DFT results

4H-CSi [#186], vanadium atom occupying a Si lattice site neighboring a B atom occupying a C lattice site, 4H polytype, charge -1, spin 1/2, on the quasi-cubic site of C and the quasi-cubic site of Si, about Cs symmetry, nucleus: Si with 4 C at 1.86 to 1.90 Å, 3.0 Å from the atom with the most spin, mean of 2 alike / PBEsol on HSE06 geometries (remark: a mean over unlike nuclei or directions; sensitive to the k-mesh; the isotropic part lacks core polarization) / A_iso(²⁹Si): -36.2 MHz / axial spin-dipolar term b of the ²⁹Si A-tensor (A∥ = a_iso + 2b): -0.83 MHz